| Compound | Case | Theory | Remark | Oxygen-17 quadrupolar coupling C_Q [MHz] |
|---|---|---|---|---|
| low-density amorphous InGaZnO₄ (5.53 g/cm³) | O atom (bonded to 2 In and 1 Ga; 3.26 Å from the defect) at interstitial H (charge -1; as a hydroxyl; nearest metals In at 2.6 Å, In at 2.7 Å, In at 2.9 Å, Ga at 3.1 Å and In at 3.3 Å) | HSE06 on r2SCAN geometries | such values missed their lab check; a learned potential made the glass; metals trap two of the electrons, and in HSE06 such forms are almost never as stable as charge +1; the sign means little, as η is near 1 | 4.46 |